Simulation summary

## Al substituting for Ti at the coincidence interface of C54 TiSi2(001) with two sheets of graphene, most stable site, one solute atom per 0.59 nm², matched at 1:4 surface cells, rotated by 0.1°, graphene strained by -2.8% and -3.4%, with a the shortest axis and c the longest
r²SCAN+rVV10 results
remark: an idealized interface, with no sites tried inside the graphene
distance from the Al solute to the nearest Si atom: 2.54 Å
distance from the Al solute to the nearest Ti atom: 2.70 Å
distance from the Al solute to the nearest C atom: 3.47 Å
QTAIM charge of the Al solute: 1.36 e
V_Vor(Al solute): 17.7 Å³